DFT results

1. hydroxylated α-cristobalite SiO2(101) (single silanols, 4.9 OH/nm²), C atom (in C6H15HfN2; bonded to 3 H and C; 4.1 Å above the adsorbate-free surface's top heavy atom) of the adsorbed product of the step O-Hf(NEtMe)3* → O-Hf(NEtMe)(NMeCHMe)* + HNEtMe (earlier: Hf(NEtMe)4 binds at O-H and loses NEtMe as HNEtMe), coverage 0.61 per nm²: HSE06 ΔSCF on r²SCAN+rVV10 geometries (remark: not checked against measurements; the product may have lower forms) C 1s binding energy shift relative to C bonded to 3 H and one C in gas-phase Hf(NEtMe)4 -0.16 eV